rev-vdW-DF2 gives SiH3N(C(CH3)(NCH(CH3)2))(CH(CH3)2) adsorbed on Ni/Si-terminated NiSi(111) a ZPE change on adsorption of 0.04 eV, a net Bader charge of the adsorbate of -0.15 e, a Δφ on adsorption at 1.54 nm² per adsorbate of -1.32 eV and a wavenumber of the stiffest harmonic adsorbate mode of 3050 cm^-1.
r2SCAN gives an O atom (bonded to 3 In and 1 Ga; 3.00 Å from the defect) at interstitial H (charge -1; as H on metal; nearest metals In at 1.8 Å, In at 2.2 Å, In at 2.5 Å, In at 3.0 Å and In at 3.2 Å) in amorphous oxide of In and Ga in the atomic ratio 2:1 (remark: not checked against measurements; a learned potential made the glass; usually not the lowest form at this charge; includes a lasting rearrangement of the glass; without the cell's charged background, about 0.2 eV higher per unit of positive charge; with the core hole its sign may differ) an initial-state O 1s core-level shift (CLS) from the mean O binding energy in the defect-free film of 0.25 eV and an O 1s BE shift (initial state only, same atom, defective minus pristine) of 0.44 eV.
PBEsol on r2SCAN geometries gives Sc on Ru's site at the top of the slip by 1/3[-12-10] on (10-10) in Ru (P63/mmc) (remark: not checked against measurements; the reference site may not be converged) a ΔE_seg (site adjacent to the fault plane, nearest position, negative = segregation favored) of -0.878 eV.
r2SCAN predicts that a Zn atom (bonded to 4 O; 3.34 Å from the defect) at interstitial H (charge -1; as H on metal; nearest metals In at 1.9 Å, In at 2.0 Å, Zn at 2.2 Å, Ga at 3.2 Å and Zn at 3.3 Å) in a-InGaZnO₄ (low density, 5.53 g/cc) (remark: such values missed their lab check; a learned potential made the glass; usually not the lowest form at this charge) has a ⁶⁷Zn NQCC (C_Q) of 42.2 MHz and an EFG tensor asymmetry of 0.39.
PBE0-D3(BJ)/SMD//B3LYP-D4 with no outer waters gives the aqueous conversion of [Ru(C4H5O6)(H2O)4]²⁺ (octahedral, doublet, ligand bound by 1 alcohol O and 1 carboxyl O, protonated at alcohol O and carboxyl O ×2) to [Ru(C4H5O6)(H2O)4]²⁺ (octahedral, doublet, ligand bound by 1 alcohol OH and 1 carboxyl O, protonated at alcohol O, carboxyl O and coordinated alcohol O) (ligand, in any protonation state: L-tartrate) (remark: not checked against measurements) a change in standard Gibbs free energy at 25 °C of 6.4 kJ/mol.
HSE06 on r2SCAN+rVV10 geometries predicts that wurtzite ZnO with Cd on 16.7% of the cation sites (stress-free, one quasi-random Zn40Cd8O48 cell) (remark: this method missed its lab check) has a calculated band gap (counting any defect levels) of 2.17 eV.
r2SCAN + T-matrix and Boltzmann transport predicts that Ce on Mg's site in MgO (Fm-3m) (charge +2, no free-carrier scattering, 1e20 defects/cm³) (remark: this method missed its lab check on dopants that give free carriers) has an average phonon-defect scattering rate at 2 THz due to the mass difference only of 3.7 ns⁻¹, an average phonon-defect scattering rate at 3 THz due to the mass difference only of 68 ns⁻¹, an average phonon-defect scattering rate at 4 THz due to the mass difference only of 450 ns⁻¹, an average phonon-defect scattering rate at 6 THz due to the mass difference only of 59 ns⁻¹, an average phonon-defect scattering rate at 8 THz due to the mass difference only of 28 ns⁻¹ and an average phonon-defect scattering rate at 12 THz due to the mass difference only of 21 ns⁻¹.
ωB97X-D3(BJ) gives gaseous GaCl3(NCMe) (name: (acetonitrile)trichlorogallium) a Hirshfeld atomic charge of Ga of 0.43 e, a Hirshfeld (stockholder) charge of each Cl atom of -0.25 e and a Hirshfeld charge on the acetonitrile ligand of 0.30 e.